AlScIn$_2$N$_4$ (P2/m, monoclinic) by mBEEF → electron effective mass 0.17 m_e
HfSn$_2$Se$_6$ (C2/m, monoclinic), same cell size and shape as TiSn$_2$Se$_6$ by r²SCAN+rVV10 → theoretical smallest direct gap 0.797 eV
ScHfIr$_2$ (C2/m, monoclinic) by GGA-PBEsol → volume 17 Å³/atom
Sc$_4$TiVNi$_6$ (C2/m, monoclinic) by r²SCAN+rVV10 → theoretical band gap 0.0 eV
Pt$_2$Pb$_3$Se$_2$Te$_3$ (R3m, rhombohedral) by GGA-PBEsol → volume 26 Å³/atom
SrInClBr$_2$ (P2$_1$/m, monoclinic), (001) in-plane biaxial strain of +1.2% by r²SCAN → lowest optical phonon at the zone centre (negative if imaginary) 27.73 cm⁻¹, mean electronic relative permittivity 3.503, long-wavelength refractive index (mean over directions) 1.872
VW (Pm$\bar{3}$m, cubic) by r²SCAN → electron-phonon coupling constant λ 0.580, electrons' mean free path at 300 K 8.543 nm
K2BaSrI6 (R3), -0.5% biaxial strain in the (0001) plane by r²SCAN → lowest optical phonon at the zone centre (negative if imaginary) 27.24 cm⁻¹, mean electronic relative permittivity 2.909, long-wavelength refractive index (mean over directions) 1.705, birefringence (extraordinary less ordinary index) 0.002